## Cs2Ni3Se4 [Fmmm], p-type carriers
HSE06+SOC results
S at carrier concentration 1e+18 cm⁻³ and T = 300 K: 613 μV/K
S at carrier concentration 1e+19 cm⁻³ and T = 300 K: 414 μV/K
S at carrier concentration 1e+20 cm⁻³ and T = 300 K: 218 μV/K
S at carrier concentration 1e+21 cm⁻³ and T = 300 K: 44 μV/K

## Ca2CdSb2 [Pnma], calculated at 300 K
r2SCAN+rVV10 results
upper cut-off frequency enclosing 50% of the integrated spectral thermal conductivity κ(ω): 36 cm-1
upper cut-off frequency enclosing 90% of the integrated spectral thermal conductivity κ(ω): 173 cm-1